Q: What does r2SCAN-D4/SMD//B3LYP-D4 with no outer waters give for the equilibrium in water between reactants [VO2(H2O)4]⁺ + C2H5NO2 and products [VO(C2H5NO2)(OH)2(H2O)2]⁺ + H2O (ligand, in any protonation state: glycinate) (remark: not checked against measurements, and ωB97M-V/SMD's mean absolute error on binding constants is 8.1 log units)?
A: The logarithm of the equilibrium constant (log_10 K) at 25 °C is 7.1.

Task: estimate the CCSD(T)//PBE0-D3(BJ) result for the gas-phase reaction Zr(OEt)4 + H2O → Zr(OH)(OEt)3 + EtOH (remark: not checked against measurements).
Answer: ΔH_298K for the reaction 15.2 kJ mol⁻¹